Calculated properties

At the r2SCAN+rVV10 level, the (100) surface of orthorhombic AgAs₂LiSr₄Te₂ (space group #59) shows a surface energy of 0.80 J/m².

At the r²SCAN level, tetragonal O₂Ru (space group #141) shows a shear modulus of 66 GPa and a Young's modulus of 178 GPa.

According to r²SCAN, ZrGa4 (space group P4/mmm) has a shear modulus of 44 GPa and a Young's modulus of 114 GPa.

According to PET-MAD, by classical dynamics, hexagonal SiSrZn (space group #194) (temperature: 1600) has a mean linear thermal expansion from 300 K to 1600 K in dynamics under a universal potential of 16.8 10⁻⁶/K.